DFT (PBEsol) predicts that MgScGaS4 (Imma) has a calculated widest gap near the Fermi level of 0.307 eV and a calculated gap between filled and empty levels of 0.307 eV.
B3LYP predicts that Fe(Ti) in layered perovskite Sr2TiO4 (1 in 5) has a calculated gap between filled and empty levels of 3.431 eV, a net spin moment of the cell of 2 μB and a largest spin moment on one atom of 1.852 μB.
r2SCAN meta-GGA predicts that a (100) film of K2CaBr4 (about 12 Å thick (on the ordered crystal's own axes), with I for the outermost Br) has an electron affinity of 1.50 eV.
r²SCAN+SOC gives the (100) face of tetragonal ZrTa2WC4 (I-4m2) (8.9 Å film) a density of states within about 0.2 eV of the Fermi level of 0.379 states/eV per atom.
PBEsol+D3(BJ) gives neutral Ge(Sn) in orthorhombic GeSiCSn (I212121) (32-atom cell, from the pure elements) (remark: doubtful: it includes the strain energy of another functional's geometry) a formation energy of -0.11 eV.
PET-OMat-S (machine-learned potential) predicts that monoclinic RuIr3Pt2Ni2Si8 (Cm) has a volume of 13.5 Å³/atom.
r2SCAN meta-GGA gives half-Heusler ZrPdGe (F-43m) a lattice constant a of 6.133 Å, a density of 7.782 g/cm³, a mean distance to the nearest neighbour of 2.656 Å and a shortest distance between two atoms of 2.656 Å.
HSE06 hybrid DFT predicts that neutral H(i) in cubic AuZn (P213) (32-atom cell, Zn-rich) (remark: doubtful: it includes the strain energy of another functional's geometry) has a formation energy of 0.94 eV.
r2SCAN meta-GGA predicts that the (100) face of monoclinic CoAu3Cu2Sn6 (C2/m) (6.5 Å film) has a surface energy of 0.89 J/m2.
r²SCAN+SOC gives neutral Sb(Pd) (5-fold site) in tetragonal Sr2CaPd3Sb4 (P-4m2) (30-atom cell) a density of states within about 0.4 eV of the Fermi level of 0.404 states/eV per atom.
HSE06 hybrid DFT gives the (100) face of orthorhombic Mg2InBi (Pmmn) (10.5 Å film) a work function of 3.61 eV.
r2SCAN meta-GGA gives orthorhombic Hf2O (Pnnm) a density of states within about 0.4 eV of the Fermi level of 0.320 states/eV per atom.